Calculated properties

[r2SCAN meta-GGA] Sc2Rh4InGa (P4/mmm): DOS(EF) = 0.14 per eV per atom
[r2SCAN meta-GGA] Mg5Au4Zn2 (C2/m): DOS(EF) = 0.23 per eV per atom
[r2SCAN meta-GGA] La3Au9In2 (Immm): DOS(EF) = 0.44 per eV per atom
[r2SCAN meta-GGA] Co8Si (I4/mmm): DOS(EF) = 0.65 per eV per atom
[r2SCAN meta-GGA] Fe2RhPd2 (C2/m): DOS(EF) = 0.59 per eV per atom
[r2SCAN meta-GGA] RuPt (P4/nmm): DOS(EF) = 0.84 per eV per atom
[r2SCAN meta-GGA] Y8CuAg2 (C2/m): DOS(EF) = 0.91 per eV per atom
[r2SCAN meta-GGA] Hf4ZnAlC2 (P-6m2): DOS(EF) = 0.41 per eV per atom